Se on the O site in monoclinic hafnia (#14) (on the O site with 4 Hf neighbours at a mean 2.20 Å, net spin 1 μB at charge +5 and 0 μB at charge +4) was studied in DFT-r2SCAN (remark: it has rearranged away from the named sites; one charge is never the lowest (negative U); an unsure charge correction; one charge would lose its carrier to a band; such energies were too low in their lab check), where its vertical emission energy if radiative (electron capture at charge +5) equals 4.31 eV.